* Zr(NEtMe)4 adsorbed on bare cubic TaN(100), distorted, molecular adsorption, coverage 0.65 nm⁻²: rev-vdW-DF2 (remark: the thin slab distorts; the surface is metastable, as it has a lower form) closest bonding distance of adsorbate Zr to surface N 2.13 Å
* TiB2 in P6/mmm, dissolved Mo, rich limits set by the pure elements or spontaneous vacancies, ignoring other compounds: RPBE on r²SCAN geometries (remark: the same calculation in r2SCAN missed its lab check; may not be converged with the cell's size; this route is in doubt) activation energy for Ti-vacancy-mediated diffusion at equilibrium under Ti-rich conditions, referenced to the most stable site 11.42 eV, equilibrium activation energy for diffusion by the Ti vacancy mechanism, relative to its most stable site (B-rich limit) 8.32 eV
* amorphous 2:2:1 indium-gallium-zinc oxide, O atom (neighbours In at 2.07 Å (which has 5 O), In at 2.09 Å (6 O), In at 2.12 Å (6 O)), non-defective cell, melt-quench realization 2, spectrum broadened by 1 eV, photon energies calibrated using the experimental ZnO peak: LAK with a full core hole on r²SCAN geometries (remark: such values missed their lab check; a learned potential made the glass) leading-edge position of the O K-edge XAS at σ_abs = 0.25 Mb 531.20 eV, center of mass of the O K-edge XAS spectrum between 528 and 548 eV 538.24 eV, oxygen K-edge absorption peak energy (1st of 4 peaks) 533.2 eV, energy of the 2nd of 4 maxima in the oxygen K-edge X-ray absorption spectrum 536.8 eV, position of the 3rd of 4 oxygen K-edge X-ray absorption peaks 539.4 eV, energy of the 4th of 4 peaks in the oxygen K-edge X-ray absorption spectrum 546.6 eV
* the aqueous cleavage of the Zr-O bond of Zr(OH)3-OZr(OH)3 (a cluster model of ZrO2) by HF2⁻, 3 further explicit waters, etchant at 1 mol/L, a path on which the metal first binds the new group: LC-ωPBE-D3(BJ)/SMD//B3LYP-D4 (remark: this method missed its lab check; includes the metal's uptake of water; the metal may hold too few waters; forms with a further bridge, which can be much lower, were left out) ΔG(separated reactants → reactant complex) at 25 °C -25.5 kJ/mol, free energy of the Zr–F bond-forming transition state TS1 relative to the isolated reactants at 25 °C -8.7 kJ/mol, Gibbs free energy of the first intermediate (bond intact, new non-water ligand on the metal) relative to the separated reactants at 25 °C -89.5 kJ/mol, Gibbs free energy of TS2 (Zr–F bond formation) relative to the separated reactants at 25 °C -47.6 kJ/mol, ΔG(IM2) relative to isolated reactants (bond unbroken, new metal-bound group other than H₂O, T = 25 °C) -116.6 kJ/mol, free energy of the third transition state (2 hydrogen transfers) relative to the isolated reactants at 25 °C -82.5 kJ/mol
* scission of surface-bound SiH₃SiH₂ into surface-bound SiH₃ and SiH₂ on Cu(111): RPBE//rev-vdW-DF2 (remark: not checked against measurements) reaction energy E_rxn, non-interacting separate adsorbates 0.03 eV
* polar orthorhombic (Pca21) Hf0.5Zr0.5O2 with Sr on 9.38% of the cation sites and compensating vacancies on 4.69% of the O sites, stress-free, one quasi-random Zr15Hf14Sr3O61 cell, single domain, axis 1 the long one and 3 along the polarization as counted from fluorite: r²SCAN+rVV10 (remark: not checked against measurements) piezoelectric coefficient e33 -1.26 C m⁻², piezoelectric coefficient e31 -0.47 C m⁻², piezoelectric coefficient e32 -1.12 C m⁻², piezoelectric coefficient e15 0.23 C m⁻², piezoelectric coefficient e24 0.65 C m⁻²
* m-phase Hf₀.₅Zr₀.₅O₂ (P21/c), W dopant at 6.25% of cation sites, compensating cation vacancies at 3.12% of cation sites, relaxed lattice parameters and positions (zero stress), one Zr₁₅Hf₁₄W₂O₆₄ SQS, no configurational averaging: r²SCAN+rVV10 (remark: not checked against measurements) energy relative to the polar orthorhombic Pca2_1 phase -30.8 meV per formula unit
* cubic Y₂O₃, H at an interstitial site (Hᵢ), charge -1, C3 symmetry, local vibrational mode: the 2nd highest of 2: r2SCAN meta-GGA fraction of the mode's kinetic energy localized on the defect's H atom 0.95, angle between ⟨111⟩ and the displacement of the defect H atom 1 °
* P in place of one Si atom 4.5 Å below the Mo/Si-terminated tetragonal MoSi2(110) surface: RPBE on rescaled rev-vdW-DF2 geometries (remark: the same calculation in rev-vdW-DF2 missed its lab check on pure metals) substitution energy of P for Si (P referenced to gas-phase PH₃ minus 3/2 H₂, Si to solid Si) 0.33 eV
* amorphous oxide of In and Ga in the atomic ratio 2:1, O atom (bonded to 2 In and 1 Ga; to 1 In and 2 Ga without the defect; 3.71 Å from the defect) at an O vacancy (charge 0; the missing O was bonded to 1 In and 2 Ga; nearest metals In at 1.7 Å, Ga at 1.8 Å, Ga at 2.5 Å, Ga at 3.3 Å and In at 3.4 Å): r2SCAN meta-GGA (remark: not checked against measurements; a learned potential made the glass; includes a lasting rearrangement of the glass; with the core hole its sign may differ) initial-state contribution to the O 1s binding energy shift from the average over O atoms in the defect-free film 0.10 eV, initial-state chemical shift of the O 1s XPS binding energy from the same atom's defect-free value -0.53 eV
* RuSi in Pm-3m, Ge on Si's site: r2SCAN meta-GGA (remark: not checked against measurements) defect formation energy relative to the lowest-energy Ge site at the Ru-rich limit where a native defect becomes spontaneous 0.00 eV, defect formation energy relative to the lowest-energy Ge site at the Si-rich limit where a native defect becomes spontaneous 0.00 eV, E_f − E_f,min for Ge sites at mid-range chemical potentials 0.00 eV
* amorphous InGaZnO₄, In atom (bonded to 5 O; 3.27 Å from the defect) at interstitial H (charge -1; as H on metal; nearest metals Ga at 1.6 Å, Ga at 2.1 Å, Zn at 3.3 Å, In at 3.3 Å and Ga at 3.3 Å): r2SCAN meta-GGA (remark: such values missed their lab check, which had only other elements; a learned potential made the glass; usually not the lowest form at this charge) C_Q(¹¹⁵In) 283 MHz, EFG asymmetry parameter η 0.89